First-principles data

| Compound | Symmetry | Case | measured | Method | Remark | Result |
|---|---|---|---|---|---|---|
| BiPb₂SbS₆ | C2/m | - | - | vdW-DF-cx | - | density of states within about 0.4 eV of the Fermi energy 0.328 states/eV per atom |
| SnAlMg₆ | P6̄m2 | - | - | DFT-r2SCAN | doubtful | formation energy referenced to the P63/mmc phases of Mg₃Sn and Mg₃Al 1.884 meV/atom |
| Ga₂InN₃(1 0 0) slab | Cmc2₁ | 5.0 Å thick film | - | HSE06@PBE | - | ionization potential (IP) 6.73 eV |
| BiSbSe₂Te | R3m | sheet, thickness of 2 layers | bulk BiSbSe2Te (phase not stated): band gap 0.3 eV (single crystal, approximate, bulk gap of topological insulator) | HSE06@PBE | - | calculated band gap Eg 1.13 eV |
| SnCu₂Ag | Pmm2 | - | - | WC | doubtful: it includes the strain energy of another functional's geometry | E_f 0.06 eV atom⁻¹ |
| ZrHfSi₂O₈ | I4̄m2 | - | - | MACE-MPA-0+D3(BJ) (machine-learned potential) | - | maximum zone-centre vibrational frequency of the computational cell 978.7 cm-1; formation energy referenced to the I41/amd phases of HfSiO₄ and ZrSiO₄ 0.395 meV/atom |
| rock-salt CdS(0 0 1) slab | Fm3̄m | 10.8 Å thick film | CdS (P63mc): electron affinity 4.5 eV (n-type) | DFT-PBEsol | - | electron affinity χ 4.90 eV |
| ferroelectric NbLiO₃(112̄0) slab | - | 7.6 Å thick film | - | DFT (LDA) | - | ionization potential (IP) 7.43 eV |
| orthorhombic ZnSiN2 | Pna21 | (010) surface, 9.4 Å film | - | DFT-PBEsol | - | electron affinity χ 3.61 eV |
| TaCrO₄ | Cmmm | neutral Cr on the Ta site (Cr_Ta), -3% equibiaxial strain parallel to (001) ({001} of the underlying tetragonal lattice), 24-atom simulation cell, pure elements as reservoirs | - | DFT-PBE | - | energy of formation 2.83 eV |
| ZrSiGeO₆ | P2 | - | - | DFT-PBE | doubtful: it includes the strain energy of another functional's geometry | formation energy referenced to the C222 phases of ZrSi₂O₆ and ZrGe₂O₆ 4.018 meV/atom |
| PdNiSi | P-62m | - | - | r²SCAN+rVV10 | - | density of states within about 0.4 eV of the Fermi energy 0.263 states/eV per atom |